Computed values

Within rev-vdW-DF2, Hf2SnSTe5 in Cm is found to have a DOS within ~0.4 eV of EF of 0.533 states/eV per atom.

Within PBEsol, RbMg4P2Sb in P4/mmm is found to have an effective mass of electrons of 0.36 m0.

As2SSe2 in R-3m (-1.5% equibiaxial strain in (0001)) was studied in r²SCAN+D3(BJ), where its length of lattice vector a equals 3.654 Å, its c equals 28.06 Å, its density equals 5.218 g/cm3, its average nearest-neighbor distance equals 2.602 Å, its shortest bond length from Se to its first coordination sphere equals 2.583 Å and its maximum first-shell Se–neighbour separation r_max equals 2.583 Å.

CsVSe3 in C2221 was studied in r2SCAN, where its formation enthalpy equals -1.03 eV/atom.

InCrO2 in R-3m (+0.5% equibiaxial strain in (11-20)) was studied in HSE06, where its minimum optical phonon frequency ω_min at the Γ point (imaginary modes negative) equals 69.84 cm⁻¹.

Within r²SCAN+D3(BJ), TaWS3Te in P3m1 is found to have an average volume per atom of 20.3 A^3/atom.

MgLa2 in Cmcm was studied in SevenNet-l3i5 (machine-learned potential), where its average volume per atom equals 33.1 A^3/atom.

CdSnSSe in P-6m2 was studied in mBEEF (remark: doubtful: the gap is so narrow that the bands may be inverted), where its harmonic average of the effective mass of holes over crystal directions equals 0.318 m0.